Computed values

We ran GGA-PBEsol on VPtGa in P63/mmc (remark: not the ground state; doubtful) and found that its E_f is -0.48 eV/atom.
We ran GGA-PBEsol on GeHgMg2 in Fm-3m and found that its E_f is -0.21 eV/atom.
When PbS5Sr4 in I4/m is calculated with rev-vdW-DF2, the E_f is -2.04 eV/atom.
We ran GGA-PBEsol on ordered PbSi0.25Ge0.75 in R3m and found that its E_f is 0.33 eV/atom.